DFT results

compound; space group; system; theory; remark; formation energy [eV]
ZrNiSi; Pnma; neutral P interstitial, 24-atom cell, from the pure elements; MS-PBEl; doubtful: it includes the strain energy of another functional's geometry; 1.44
orthorhombic BaO3Sn2; Pca2_1; neutral vacant O site (Vac_O) (site 3 of 3), 24-atom cell, from the pure elements; TM; doubtful: it includes the strain energy of another functional's geometry; 4.01
HfZr4Se7Te3; P3m1; neutral Zr vacancy (site 4 of 4), 45-atom cell, from the pure elements; optB88-vdW; doubtful: it includes the strain energy of another functional's geometry; 7.03
tetragonal LaMo2O8Rb; P4/nnc; neutral vacant Mo site (Vac_Mo), 24-atom cell, from the pure elements; HSE06 hybrid DFT; -; 11.48
monoclinic Ge2KRb3Zn2; Pm; neutral H interstitial defect (H_i), 32-atom cell, from the pure elements; AM05; doubtful: it includes the strain energy of another functional's geometry; 0.36
orthorhombic Mo3S4Te4W; Pmm2; neutral Mo antisite on the Te site (Mo_Te) (next to 3 Mo), 24-atom cell, from the pure elements; DFT-LDA; doubtful: it includes the strain energy of another functional's geometry; 5.00
tetragonal Pt4Sb4Zr3; I-42m; neutral Zr antisite on the Sb site (Zr_Sb) (4-fold site), 33-atom cell, from the pure elements; r2SCAN+D3(BJ); -; 1.89
alpha-cristobalite germania; P4_12_12; neutral vacant Ge site (Vac_Ge), 24-atom cell, Ge-rich; PET-OMat-S (machine-learned potential); -; 11.40
tetragonal C4Ta2WZr; I-4m2; neutral vacant W site (Vac_W), 32-atom cell, from the pure elements; PET-OMat-S (machine-learned potential); -; 2.19
tetragonal O8SiZr3; I-42m; neutral vacant Zr site (Vac_Zr) (4-fold site), 24-atom cell, from the pure elements; r2SCAN meta-GGA; -; 16.82
monoclinic BaGeO4Sr; P2_1/m; neutral interstitial Ba (Ba_i), 28-atom cell, from the pure elements; r2SCAN+rVV10; -; 1.01
orthorhombic Au2BaSe4Si; I222; neutral vacant Se site (Vac_Se), 32-atom cell, from the pure elements; r2SCAN+D3(BJ)-ATM; -; 1.52
Rb2ThSnS4; P2/m; neutral S vacancy (next to 2 Sn and 1 Th), 32-atom cell, from the pure elements; r2SCAN+SOC; -; 3.76
Y2Pd6B; P4/mmm; neutral Pd vacancy (14-fold site), 36-atom cell, from the pure elements; optB88-vdW; doubtful: it includes the strain energy of another functional's geometry; 0.29
tetragonal AuCo2Se4; I4_1/amd; neutral vacant Au site (Vac_Au), 28-atom cell, from the pure elements; HSE06 hybrid DFT; doubtful: it includes the strain energy of another functional's geometry; 0.84
orthorhombic FrNa2P; Pmmn; neutral vacant P site (Vac_P), 32-atom cell, from the pure elements; r2SCAN+D4; -; 2.85